low-cristobalite SiO2 (101) facet terminated by single silanols at 4.9/nm², C atom (in C7H5O2Ru; bonded to O and Ru; one of 2 alike) of the adsorbed product of the step O-H* + RuCpEt(CO)2 → O-Ru(C5H5)(CO)2* + C2H6, coverage 0.61 per nm² by r2SCAN ΔSCF on r2SCAN+rVV10 geometries (remark: its lab check passed, but had no case like this; the product may have lower forms) => core-level C 1s binding energy (from the vacuum level of the adsorbate-free surface, calibrated to one measured line) 293.51 eV
Si3N4(0001) (β phase, NH2: 6.0 nm⁻², NH: 6.0 nm⁻²), C atom (in C4H12NSi; bonded to 3 H and C; one of 3 alike) of the adsorbed product of the step N-H* + SiH2(NHtBu)2 → N-SiH2(NHtBu)* + tBuNH2, coverage 0.67 per nm² by HSE06 ΔSCF on r2SCAN+rVV10 geometries (remark: its lab check passed, but had no case like this; the product may have lower forms) => core-level C 1s binding energy (from the vacuum level of the adsorbate-free surface, calibrated to one measured line) 289.32 eV
Si(100)-(2×1), with one F on each dimer atom, C atom (bonded to 3 H and N; one of 2 alike) of intact adsorbed SiMe3(NMe2), coverage 0.85 per nm² by PBEsol ΔSCF on r2SCAN+rVV10 geometries (remark: its lab check passed, but had no case like this) => core-level C 1s binding energy (from the vacuum level of the adsorbate-free surface, calibrated to one measured line) 291.95 eV
bare monoclinic HfO2(-111), C atom (in C3H9Si; bonded to 3 H and Si; one of 3 alike) of the adsorbed product of the step SiMe3Cl → SiMe3* + Cl*, coverage 0.76 per nm² by r2SCAN ΔSCF on r2SCAN+rVV10 geometries (remark: its lab check passed, but had no case like this; the product may have lower forms) => core-level C 1s binding energy (from the vacuum level of the adsorbate-free surface, calibrated to one measured line) 289.08 eV
bare non-crystalline InGaZnO4, C atom (bonded to 3 H and C; C-C 1.54 Å) of intact adsorbed GaEt3, coverage 0.86 per nm² by r2SCAN ΔSCF on r2SCAN+rVV10 geometries (remark: its lab check passed, but had no case like this; one small patch, and a learned potential made the glass; partly dissociated, with a bond stretched by over 18%; at best metastable, as a reacted form is lower) => core-level C 1s binding energy (from the vacuum level of the adsorbate-free surface, calibrated to one measured line) 290.93 eV
bare TiN (100) substrate, C atom (bonded to 3 H and C) of intact adsorbed SiMe3(OEt), coverage 0.86 per nm² by RPBE ΔSCF on r2SCAN+rVV10 geometries (remark: its lab check passed, but had no case like this; the hole is probably overscreened in this small cell) => core-level C 1s binding energy (from the Fermi level, calibrated to one measured line) 286.32 eV
hydroxylated α-Al2O3(0001), with 15.3 bridging OH per nm², C atom (in C4H10Ga; bonded to 3 H and C; one of 2 alike) of the adsorbed product of the step O-H* + GaEt3 → O-GaEt2* + C2H6, coverage 0.73 per nm² by HSE06 ΔSCF on r2SCAN+rVV10 geometries (remark: its lab check passed, but had no case like this; the product may have lower forms) => core-level C 1s binding energy (from the vacuum level of the adsorbate-free surface, calibrated to one measured line) 288.75 eV
bare (010) surface of NiSi (space group Pnma, b < a and b < c), C atom (bonded to O and W; one of 3 alike) of intact adsorbed W(CO)6, coverage 0.89 per nm² by RPBE ΔSCF on r2SCAN+rVV10 geometries (remark: its lab check passed, but had no case like this; the thin slab distorts; the surface is metastable, as it has a lower form; a bond of the surface opens) => core-level C 1s binding energy (from the Fermi level, calibrated to one measured line) 285.77 eV